DFT results

We ran PBEsol ΔSCF on r2SCAN+rVV10 geometries on an N atom (bonded to 3 H, and to Si of the surface; donating an H bond to N) of intact adsorbed NH3 on amorphous Si3N4 (NH2: 4.3 nm⁻², NH: 4.3 nm⁻²) (surface coverage 0.86 nm⁻²) (remark: its lab check passed, but had no case like this; one small patch, and a learned potential made the glass; the surface is metastable, as it has a lower form) and found that its N 1s XPS peak position on a binding-energy scale zeroed at the adsorbate-free surface's vacuum level and calibrated with one measured line is 404.52 eV and its N 1s core-level shift with respect to the substrate line is 3.36 eV. When an N atom (in a molecule with no bond to the surface; bonded to H and 2 Si; accepting an H bond from O) of intact adsorbed SiMe3(NHSiMe3) on hydroxylated α-cristobalite SiO2(101) (single silanols, 4.9 OH/nm²) (surface coverage 0.61 nm⁻²) is calculated with PBEsol ΔSCF on r2SCAN+rVV10 geometries (remark: its lab check passed, but had no case like this), the N 1s XPS peak position on a binding-energy scale zeroed at the adsorbate-free surface's vacuum level and calibrated with one measured line is 403.64 eV.